HSE run on h-boron nitride in P6₃/mmc, O_N-v_B associate, C2-symmetric configuration, charge -2, at the experimental lattice finished: ⟨d(O–B)⟩ over 2 B neighbors of the defect O = 1.373 angstrom